Simulation summary

[PET-OMat-S (machine-learned potential)] Ti₄AuC₂As (P-6m2, no. 187): V/N = 13.7 Å³/atom
[MACE-MPA-0 (machine-learned potential)] Mg3RhAg2 (P-3m1): V/N = 17.2 Å³/atom
[PBEsol] K2MnReF12 (R-3m): V/N = 14.7 Å³/atom
[PBEsol] Pb₄MgSeS₄ (I4/m, no. 87): V/N = 24.7 Å³/atom
[rVV10] Hf₂TaSSe₅ (Cm, no. 8): V/N = 24.2 Å³/atom
[r²SCAN+rVV10] HfNiSi₃ (Cmmm, no. 65): V/N = 14.6 Å³/atom
[HSE06] CaB2C2 (I4/mcm): V/N = 10.6 Å³/atom
[PBEsol] BaPtO₃ (P6₃mc, no. 186): V/N = 15.4 Å³/atom